Calculated properties

rev-vdW-DF2 predicts that neutral H at an interstitial site (Hᵢ) in BaPdN in P4₂/mmc (24-atom host supercell, chemical potentials taken from the elemental phases) (remark: doubtful: it includes the strain energy of another functional's geometry) has a defect formation enthalpy ΔHf of 0.34 eV.
DFT-PBEsol gives a neutral Ni vacancy (site 2 of 3) in Ni5Si in Pmmn (24-atom cell, Ni-rich) a defect formation enthalpy ΔHf of 1.43 eV.
optB88-vdW predicts that neutral antisite Ru on the Ti sublattice (RuTi) in TiRuIrSn in I4̄m2 (32-atom host supercell, chemical potentials taken from the elemental phases) (remark: doubtful: it includes the strain energy of another functional's geometry) has a defect formation enthalpy ΔHf of 2.65 eV.
DFT-PBEsol predicts that a neutral Li vacancy defect (VLi) in LiH₂AsOF₆ in Imma (44-atom host supercell, chemical potentials taken from the elemental phases) has a defect formation enthalpy ΔHf of 6.55 eV.
DFT (r2SCAN) gives a neutral Sc vacancy defect (VSc) (site 1 of 2) in Sc₄TiN₅ in I4/mmm (50-atom host supercell, chemical potentials taken from the elemental phases) a defect formation enthalpy ΔHf of 6.42 eV.
r2SCAN+SOC gives a neutral Ag vacancy (11-fold site) in Ag5ZnIn in P4/mmm (28-atom cell, from the pure elements) (remark: doubtful: it includes the strain energy of another functional's geometry) a defect formation enthalpy ΔHf of 0.59 eV.
DFT (r2SCAN) gives neutral antisite Pt on the Ge sublattice (PtGe) (3-fold site) in La₃Pt₂Pd₂Ge₄ in Immm (33-atom host supercell, chemical potentials taken from the elemental phases) a defect formation enthalpy ΔHf of 0.08 eV.
r2SCAN+rVV10 gives a neutral Cr vacancy defect (VCr) in Ti₂CrCN₂ in I4mm (30-atom host supercell, chemical potentials taken from the elemental phases) (remark: not the ground state; doubtful: it includes the strain energy of another functional's geometry) a defect formation enthalpy ΔHf of 2.08 eV.
r2SCAN+rVV10+SOC predicts that neutral antisite Se on the Te sublattice (SeTe) in Sn₃TeSe₃ in P2₁/m (28-atom host supercell, chemical potentials taken from the elemental phases) (remark: doubtful: it includes the strain energy of another functional's geometry) has a defect formation enthalpy ΔHf of -0.34 eV.
DFT (r2SCAN) gives a neutral O vacancy defect (VO) (site 1 of 3) in FeTeO₃F in P2₁/c (48-atom host supercell, chemical potentials taken from the elemental phases) (remark: not the ground state) a defect formation enthalpy ΔHf of 3.33 eV.
DFT (r2SCAN) predicts that a neutral Ge-on-Ru antisite in WRu3Ge4 in R3 (32-atom cell, from the pure elements) has a defect formation enthalpy ΔHf of 2.30 eV.
DFT-PBEsol predicts that a neutral Ge vacancy defect (VGe) (site 1 of 3) in Sn₃Ge₃Si₈ in R3m (42-atom host supercell, chemical potentials taken from the elemental phases) has a defect formation enthalpy ΔHf of 3.19 eV.